When B3V3N8 (P-6) (-3% uniaxial strain along [1-100]) is calculated with PBEsol, the density of electronic states g(E) within roughly 0.4 eV on either side of the Fermi level is 0.161 states/eV per atom, the strain-induced change in total energy is 5.387 meV per atom and the uniaxial stress (+ tensile, − compressive) is -5.965 GPa.
When PbSnFe2 (P-6m2) is calculated with PBE, the density of electronic states g(E) within roughly 0.4 eV on either side of the Fermi level is 0.836 states/eV per atom, the spin polarization near E_F is -24.08 % and the largest local spin magnetic moment μ_spin is 1.974 Bohr magnetons.
We ran PBEsol on BaSrPt10 (P6/mmm) (-1% biaxial strain in the (0001) plane) and found that its density of electronic states g(E) within roughly 0.4 eV on either side of the Fermi level is 0.736 states/eV per atom.
We ran LDA on Al10MoW (P312) (external pressure of 4 GPa) and found that its density of electronic states g(E) within roughly 0.4 eV on either side of the Fermi level is 0.175 states/eV per atom.
When InFe2 (Cmmm) is calculated with PBE (remark: not the ground state), the density of electronic states g(E) within roughly 0.4 eV on either side of the Fermi level is 0.760 states/eV per atom and the largest local spin magnetic moment μ_spin is 2.365 Bohr magnetons.
When W2Ni3Si (P63/mmc) (-0.5% uniaxial strain along [0001]) is calculated with PBE, the density of electronic states g(E) within roughly 0.4 eV on either side of the Fermi level is 0.943 states/eV per atom, the strain-induced change in total energy is 0.450 meV per atom and the uniaxial stress (+ tensile, − compressive) is -2.040 GPa.
When Nb2W2STe7 (Cm) is calculated with rev-vdW-DF2 (remark: doubtful), the density of electronic states g(E) within roughly 0.4 eV on either side of the Fermi level is 0.524 states/eV per atom.
We ran GFN1-xTB (tight binding) on MoNbSSe3 (P3m1) (remark: doubtful: it relaxed to a cell whose proportions differ from the given one's by over 8%) and found that its density of electronic states g(E) within roughly 0.4 eV on either side of the Fermi level is 0.586 states/eV per atom.